{"formula": "PbSnO2", "sg": "P4mm", "xc": "rev-vdW-DF2", "volume [A^3/atom]": 19.0}